Calculated properties

With DFT (r2SCAN), we obtain for ScRh<sub>2</sub>Tl (No. 225) a shear modulus G of 66 GPa and a modulus of elasticity in tension of 175 GPa.
With DFT (r2SCAN), we obtain for Zr<sub>3</sub>Co<sub>8</sub>Cu (No. 160) a shear modulus G of 38 GPa and a modulus of elasticity in tension of 106 GPa.
Calculations on Y<sub>2</sub>PbS (No. 141) with DFT (r2SCAN) yield a shear modulus G of 41 GPa and a modulus of elasticity in tension of 103 GPa.
With DFT (PBEsol), we obtain for MgV<sub>47</sub>N<sub>24</sub> (No. 8) a shear modulus G of 153 GPa and a modulus of elasticity in tension of 389 GPa.
With DFT (r2SCAN), we obtain for Ca<sub>3</sub>Ga<sub>2</sub>O<sub>6</sub> (No. 26) a shear modulus G of 46 GPa and a modulus of elasticity in tension of 123 GPa.
Calculations on Ti<sub>2</sub>Nb<sub>3</sub>Mo<sub>4</sub> (No. 164) with DFT (r2SCAN) yield a shear modulus G of 44 GPa and a modulus of elasticity in tension of 124 GPa.
With DFT (r2SCAN), we obtain for NaCu<sub>9</sub>Ge<sub>4</sub> (No. 140) a shear modulus G of 46 GPa and a modulus of elasticity in tension of 122 GPa.
Calculations on HfTiN<sub>2</sub> (No. 123) with DFT (r2SCAN) yield a shear modulus G of 182 GPa and a modulus of elasticity in tension of 451 GPa.
With DFT (r2SCAN), we obtain for MnPdSb6 (C2/m) a shear modulus G of 33 GPa and a modulus of elasticity in tension of 81 GPa.
Calculations on TiNbRu<sub>2</sub> (No. 225) with r²SCAN+rVV10 yield a shear modulus G of 85 GPa and a modulus of elasticity in tension of 228 GPa.
With DFT (r2SCAN), we obtain for antifluorite Na<sub>2</sub>O a shear modulus G of 35 GPa and a modulus of elasticity in tension of 85 GPa.
Calculations on ZnBe<sub>2</sub>Te<sub>3</sub> (No. 9) with r²SCAN+rVV10 yield a shear modulus G of 36 GPa and a modulus of elasticity in tension of 89 GPa.
Calculations on Pd<sub>2</sub>InSe<sub>3</sub> (No. 164) with r²SCAN+rVV10 yield a shear modulus G of 26 GPa and a modulus of elasticity in tension of 68 GPa.
Calculations on NaHf<sub>3</sub>N<sub>4</sub> (No. 65) with DFT (r2SCAN) yield a shear modulus G of 171 GPa and a modulus of elasticity in tension of 409 GPa.
Calculations on Rb<sub>2</sub>NaAu<sub>2</sub> (No. 15) with DFT (r2SCAN) yield a shear modulus G of 8 GPa and a modulus of elasticity in tension of 20 GPa.
With r²SCAN+rVV10, we obtain for Hg3In2Te6 (C2) a shear modulus G of 14 GPa and a modulus of elasticity in tension of 36 GPa.